Simulation summary

1. gaseous NbF5, name: niobium pentafluoride: ωB97X-D3(BJ) zero-point energy 0.313 eV, minimum harmonic frequency ω_min 96 1/cm, highest harmonic vibrational frequency 749 1/cm
2. a-SiO2 in the dried state (surface concentration of free OH: 1.4/nm²) with Si sites that are strained and exposed, reaction O-H* + HfCl4 → O-HfCl3* + HCl, simulation cell cross-section 1.45 nm²: ωB97M-V//r²SCAN+rVV10 (remark: not checked against measurements; one patch of a glass that a learned potential made; the slab has a lower form) reaction energy from the separated reactants to the adsorbed products -0.85 eV, energy of the separated products relative to the separated reactants -0.41 eV, desorption energy of the gaseous by-product 0.43 eV